Simulation summary

| formula | space group | functional | result |
|---|---|---|---|
| In6WO12 | R-3, rhombohedral | HSE06 | calculated lowest direct bandgap 3.78 eV; calculated energy gap including spin-orbit interaction 3.71 eV; volumetric mass density 7.58 g/cm3; E_hull (compound itself excluded from the hull) 30 meV atom⁻¹ |
| Hf2(CN2)N2 | P-3m1, trigonal | HSE06 | calculated lowest direct bandgap 3.87 eV |